First-principles data

## WMo2O6 (Pbcn)
r2SCAN+U results
largest local moment: 1.71 μ_B
saturation magnetisation μ_0M_s: 0.00 T
E(lowest non-FM order) − E(FM): -51 meV per magnetic atom

## BeCl$_2$ (P$\bar{4}$m2), temperature: 300
r2SCAN+rVV10 results
highest directional κ$_L$ at 300 K (r2SCAN+vdW): 28.1 W/m·K
isotopically pure average lattice thermal conductivity at 300 K (r2SCAN, BTE): 20.33 W/m·K
four-phonon (4ph) share of scattering among the phonons responsible for heat transport at 300 K from the Peierls–Boltzmann equation in r2SCAN: 9.0 %
phonon mean-free-path at a normalised accumulated thermal conductivity of 0.5 at 300 K (Peierls–Boltzmann equation, r²SCAN): 26.4 nm
κ$_L$ along a at 300 K (BTE, r2SCAN): 28.07 W/m·K
component of the lattice thermal conductivity tensor along b at 300 K (DFT-r2SCAN, BTE): 28.07 W/m·K

## HfZrCu (I4mm), wavelength: 633, thickness: 10
DFT-r2SCAN results
lowest plasma energy ħω_p over all polarisations: 3.06 eV
middle principal plasma frequency normalised by the highest: 1
reflectivity at 633 nm: 54 %
plasmonic quality factor −ε$_1$/ε$_2$ at 633 nm: 0.00
CIELAB lightness: 78
a* (CIE 1976 L*a*b*): 3

## Ag$_3$AuGa$_4$Te$_8$ (P222$_1$)
r2SCAN+rVV10 results
atomic volume: 30.0 Å³ per atom

## Pb$_2$ScSbO$_6$(111) slab (Pa$\bar{3}$)
DFT-r2SCAN results
remark: perhaps lowered by a distortion
surface formation energy: 1.12 J/m²

## Mg2SnO4 (P4122), carriers: electrons
DFT-HSE06 results
smallest HSE06-calculated vertical energy difference between the electron band and the next band near the CB edge: 2.08 eV
minimum direct CB1–CB2 splitting near the CBM (HSE06, up to 5 eV): 2.08 eV

## MgB$_2$C (Amm2)
DFT-r2SCAN results
atomic volume: 9.5 Å³ per atom

## BeCoCr$_4$O$_8$ (F$\bar{4}$3m), temperature: 300, mass of: Be, mass: 24.3
Boltzmann equation in r2SCAN+U, with Be's mass set to 24.3 results
average phonon linewidth-to-frequency ratio at 300 K from the r2SCAN+U Boltzmann transport equation with the mass of one element modified: 1.00 %
interband tunnelling share of the lattice thermal conductivity at 300 K (Boltzmann equation, r²SCAN+U, modified mass for one element): 2.00 %
four-phonon scattering fraction for heat-carrying phonons at 300 K (BTE, r2SCAN+U, one element's mass changed): 4.0 %
phonon MFP at 50% κ$_L$ accumulation at 300 K from the r2SCAN+U BTE with the atomic mass of one element modified: 66.2 nm

## Ba$_2$YbSc$_2$S$_6$ (C2/c)
DFT-r2SCAN results
calculated energy gap: 0.07 eV

## ordered In$_{0.875}$Al$_{0.125}$P (F$\bar{4}$3m)
DFT-HSE06 results
calculated energy gap: 1.70 eV

## orthorhombic Sb$_2$Se$_3$ (Pnma)
DFT-HSE06 results
HSE06 hole complexity factor: 4.6
HSE06 hole effective mass along the lightest direction: 0.55 m₀
largest principal hole effective mass (HSE06): 3.46 m₀
smallest HSE06 direct gap between the top two valence bands near the band edge: 0.00 eV
assured HSE06 complexity factor for holes: 4.6
assured DOS mass m$_d$* for holes from HSE06: 2.56 m₀

## LiAuGe2Cl6 (Pa-3), (100) surface
DFT-r2SCAN results
IP: 7.69 eV

## Dy$_4$MgAl$_3$B$_{16}$ (Pmm2)
DFT-r2SCAN results
atomic volume: 10.3 Å³ per atom

## Nb3VO5 (P-1)
r2SCAN+U results
magnetization M: 0.00 μB/atom

## Mg$_2$IrTcO$_6$ (R3)
DFT-r2SCAN results
remark: the magnetic order is undecided
largest local moment: 1.29 μ_B
saturation magnetisation μ_0M_s: 0.22 T
magnitude of the spin polarization at the Fermi level: 100 %
E(lowest non-FM order) − E(FM): 3 meV per magnetic atom

## Pb4MgTeSe4 (I4/m)
r2SCAN+rVV10 results
magnetization M: 0.00 μB/atom